formula & system & functional & remark & result \\
\hline
the reaction CH3C(N)NC(CH2)CH2* → CH2C(CH2)NC(CH2)N* + H* on Ni-terminated δ-Ni2Si(100) (axes b < a < c) & - & rev-vdW-DF2 & this method missed its lab check & forward barrier E$_{a}$,fwd, referenced to the adsorbed reactant 1.11 eV \\
CH$_{3}$N(CH$_{2}$)CH$_{2}$CH$_{2}$N(CH$_{3}$)CH$_{3}$* → CH$_{3}$N(CH$_{3}$)CH$_{2}$CH$_{2}$NCH$_{3}$* + CH$_{2}$* on Si-terminated CoSi$_{2}$(111) & - & rev-vdW-DF2 & this method missed its lab check & forward barrier E$_{a}$,fwd, referenced to the adsorbed reactant 0.57 eV \\
the reaction MoO(CH2CHCH2)* → Mo(CH2CHCH2)* + O* on Mo(321) & - & optB88-vdW//rev-vdW-DF2 & the same calculation in rev-vdW-DF2 missed its lab check & forward barrier E$_{a}$,fwd, referenced to the adsorbed reactant 0.50 eV \\
Al(CH$_{3}$)I$_{2}$_ads → Al(CH$_{3}$)I_ads + I_ads on aluminum-terminated theta-phase CuAl$_{2}$(001) & - & RPBE//rev-vdW-DF2 & - & forward barrier E$_{a}$,fwd, referenced to the adsorbed reactant 0.22 eV; apparent activation energy relative to the gas-phase reactant -0.90 eV \\
the reaction Al(N(CH3)2)F* → AlF* + N(CH3)2* on Al-terminated RuAl(100) & - & RPBE//rev-vdW-DF2 & - & forward barrier E$_{a}$,fwd, referenced to the adsorbed reactant 1.00 eV \\
reaction Ru(dmbd)(CO)2* → Ru(dmbd)(CO)* + CO* on Ru(10-11) & dmbd: 2,3-dimethylbutadiene & RPBE//rev-vdW-DF2 & - & forward barrier E$_{a}$,fwd, referenced to the adsorbed reactant 0.03 eV \\
dissociation of adsorbed Si$_{3}$H$_{8}$ into adsorbed SiH$_{3}$SiH$_{2}$SiH$_{2}$ and H on Mo/Si-terminated tetragonal MoSi$_{2}$(110) & - & optB88-vdW//rev-vdW-DF2 & the same calculation in rev-vdW-DF2 missed its lab check; an adsorbate has partly split; it probably has a faster way to split & forward barrier E$_{a}$,fwd, referenced to the adsorbed reactant 0.83 eV \\
Mo(NH$_{2}$)Cl$_{2}$* → Mo(NH)Cl$_{2}$* + H* on the Mo/N-terminated β-Mo$_{2}$N(001) surface & - & r²SCAN+rVV10//rev-vdW-DF2 & the same calculation in rev-vdW-DF2 missed its lab check & forward barrier E$_{a}$,fwd, referenced to the adsorbed reactant 1.71 eV \\
cleavage of hydrogen from surface-bound CH$_{3}$CH, with CH$_{3}$C and H both staying adsorbed, on NbSi$_{2}$(10$\bar{1}$2) terminated by silicon & - & r²SCAN+rVV10//rev-vdW-DF2 & the same calculation in rev-vdW-DF2 missed its lab check & forward barrier E$_{a}$,fwd, referenced to the adsorbed reactant 0.57 eV \\
dissociation of adsorbed CH$_{2}$CHCH$_{2}$ into adsorbed CH$_{2}$CHCH and H on Rh(211) & - & optB88-vdW//rev-vdW-DF2 & the same calculation in rev-vdW-DF2 missed its lab check & forward barrier E$_{a}$,fwd, referenced to the adsorbed reactant 0.76 eV \\
the reaction Al(C2H5)3Br* → Al(C2H5)3* + Br* on Al-terminated Al3Ti(110) & - & RPBE//rev-vdW-DF2 & a reactant or product has no intact minimum & forward barrier E$_{a}$,fwd, referenced to the adsorbed reactant 0.33 eV \\
TiHCl(ads) → TiH(ads) + Cl(ads) on TiN(100) with mixed N/Ti termination & - & rev-vdW-DF2 & this method missed its lab check & forward barrier E$_{a}$,fwd, referenced to the adsorbed reactant 1.57 eV \\
loss of a C atom from CCHCHCC* to the Ir(211) surface, leaving CCHCHC* + C* & - & optB88-vdW//rev-vdW-DF2 & the same calculation in rev-vdW-DF2 missed its lab check; the barrier may be too low, as DFT didn't follow the whole path & forward barrier E$_{a}$,fwd, referenced to the adsorbed reactant 1.14 eV \\
CH$_{3}$N(CH$_{3}$)CCH$_{2}$(ads) → CH$_{3}$N(CH$_{3}$)CCH(ads) + H(ads) on NiAl(110) with mixed Al/Ni termination & - & RPBE//rev-vdW-DF2 & - & forward barrier E$_{a}$,fwd, referenced to the adsorbed reactant 0.69 eV \\
CH$_{3}$(a) → CH$_{2}$(a) + H(a) step on the C49-TiSi$_{2}$(021) slab terminated by Si (bulk cell with a < c < b) & - & rev-vdW-DF2 & this method missed its lab check & forward barrier E$_{a}$,fwd, referenced to the adsorbed reactant 0.92 eV \\
reaction AlH3(N(CH3)3)* → AlH2(N(CH3)3)* + H* on Al-terminated γ-TiAl(110) & - & RPBE//rev-vdW-DF2 & - & forward barrier E$_{a}$,fwd, referenced to the adsorbed reactant 0.30 eV; apparent activation energy relative to the gas-phase reactant -0.74 eV \\
AlHI$_{2}$(ads) → AlHI(ads) + I(ads) on RhAl(110) with mixed Al/Rh termination & - & optB88-vdW//rev-vdW-DF2 & the same calculation in rev-vdW-DF2 missed its lab check; a bond is so stretched that an adsorbate may be little more than its pieces & forward barrier E$_{a}$,fwd, referenced to the adsorbed reactant 0.08 eV \\
reaction CH$_{2}$CC(a) → CHCC(a) + H(a) on PtSi(011), Si termination, b < a < c axis convention & - & r²SCAN+rVV10//rev-vdW-DF2 & the same calculation in rev-vdW-DF2 missed its lab check; the barrier may be too low, as DFT didn't follow the whole path & forward barrier E$_{a}$,fwd, referenced to the adsorbed reactant 1.82 eV \\
the reaction Ni(tmeda)Cl2* → Ni(tmeda)Cl* + Cl* on Ni/Si-terminated NiSi(111) & tmeda: tetramethylethylenediamine & optB88-vdW//rev-vdW-DF2 & the same calculation in rev-vdW-DF2 missed its lab check; it probably has a faster way to split; further bonds break past the saddle & forward barrier E$_{a}$,fwd, referenced to the adsorbed reactant 0.11 eV; apparent activation energy relative to the gas-phase reactant -2.24 eV \\
dissociation of adsorbed CCN to adsorbed CN and C on the Ru/Si termination of CsCl-type RuSi(110) & - & optB88-vdW//rev-vdW-DF2 & the same calculation in rev-vdW-DF2 missed its lab check & forward barrier E$_{a}$,fwd, referenced to the adsorbed reactant 1.34 eV \\
the reaction MoOCl3* → MoCl3* + O* on Si-terminated Mo3Si(110) & - & r²SCAN+rVV10//rev-vdW-DF2 & the same calculation in rev-vdW-DF2 missed its lab check; the barrier may be too low, as DFT didn't follow the whole path & forward barrier E$_{a}$,fwd, referenced to the adsorbed reactant 0.72 eV; apparent activation energy relative to the gas-phase reactant -2.53 eV \\
CH$_{2}$CH* → CH$_{2}$* + CH* on Al-terminated Al$_{3}$Ta(110) & - & optB88-vdW//rev-vdW-DF2 & the same calculation in rev-vdW-DF2 missed its lab check & forward barrier E$_{a}$,fwd, referenced to the adsorbed reactant 1.27 eV \\
reaction SiC* → C* + Si* on Co/Si-terminated CoSi(100) & - & rev-vdW-DF2 & this method missed its lab check & forward barrier E$_{a}$,fwd, referenced to the adsorbed reactant 0.95 eV \\
the reaction W(CH3)3(CH)* → W(CH3)3* + CH* on W(110) & - & r²SCAN+rVV10//rev-vdW-DF2 & the same calculation in rev-vdW-DF2 missed its lab check & forward barrier E$_{a}$,fwd, referenced to the adsorbed reactant 0.58 eV \\
Ta(CH$_{3}$O)$_{2}$(NH$_{3}$)* dissociation into Ta(CH$_{3}$O)(NH$_{3}$)* + CH$_{3}$O* on the nitrogen-terminated (10$\bar{1}$1) surface of ε-TaN & - & rev-vdW-DF2 & this method missed its lab check & forward barrier E$_{a}$,fwd, referenced to the adsorbed reactant 0.81 eV \\
C2(ads) → 2 C(ads) on Al$_{3}$Sc(111) (Al/Sc termination) & - & optB88-vdW//rev-vdW-DF2 & the same calculation in rev-vdW-DF2 missed its lab check; the surface itself rearranges & forward barrier E$_{a}$,fwd, referenced to the adsorbed reactant 1.29 eV \\
the reaction Cu(CH3N(CH3)CH2C(CH3)O)* → Cu* + CH3N(CH3)CH2C(CH3)O* on Cu(111) & - & RPBE//rev-vdW-DF2 & DFT didn't follow the whole path & forward barrier E$_{a}$,fwd, referenced to the adsorbed reactant 1.04 eV \\
Ir–CH$_{2}$CCH$_{2}$ bond cleavage in adsorbed Ir(CH$_{2}$CCH$_{2}$) to give adsorbed fragments on Si-terminated IrSi(011) (lattice constants b < a < c) & - & r²SCAN+rVV10//rev-vdW-DF2 & the same calculation in rev-vdW-DF2 missed its lab check; DFT didn't follow the whole path & forward barrier E$_{a}$,fwd, referenced to the adsorbed reactant 1.06 eV \\
Ni(cyclo[C(CHCH$_{3}$)CHCHCHCH])* → Ni* + cyclo[C(CHCH$_{3}$)CHCHCHCH]* on Si-terminated NiSi$_{2}$(111) & - & rev-vdW-DF2 & this method missed its lab check; a bond is so stretched that an adsorbate may be little more than its pieces & forward barrier E$_{a}$,fwd, referenced to the adsorbed reactant 0.06 eV \\
the reaction CH3N(C)CH2CN(CH2)CH3* → CH3N(C)CH2CN(CH)CH3* + H* on Ni(111) & - & r²SCAN+rVV10//rev-vdW-DF2 & the same calculation in rev-vdW-DF2 missed its lab check & forward barrier E$_{a}$,fwd, referenced to the adsorbed reactant 0.54 eV \\
dissociation of adsorbed CH$_{2}$CN into adsorbed CHCN and H on Co(0001) & - & r²SCAN+rVV10//rev-vdW-DF2 & the same calculation in rev-vdW-DF2 missed its lab check & forward barrier E$_{a}$,fwd, referenced to the adsorbed reactant 0.94 eV \\